DFT results

At the HSE06 level, BaHfRuO₆ in P312, no. 149 shows a calculated band gap of 1.29 eV.
At the HSE06 level, La₂Co₂Ge₂C in C2/m, no. 12 shows a calculated band gap of 0.00 eV.